First-principles data

Compound & Space group & Case & Functional & Work function [eV] \\
\hline
AgMgBaGe2 & I-4m2 & (100) surface, 9.0 Å thick film & r2SCAN & 3.34 \\